First-principles data

PET-MAD-S 1.6+D3(BJ) (machine-learned potential) predicts that ordered InSe0.5S0.5 (space group R3m, no. 160) has a polycrystalline shear modulus in the Voigt-Reuss-Hill approximation of 16.33 GPa, a polycrystalline Young's modulus (Hill) of 41.72 GPa, a stiffness matrix element C11 of 75.69 GPa, a stiffness matrix element C12 of 26.97 GPa, a stiffness matrix element C13 of 13.52 GPa and a stiffness matrix element C33 of 40.06 GPa.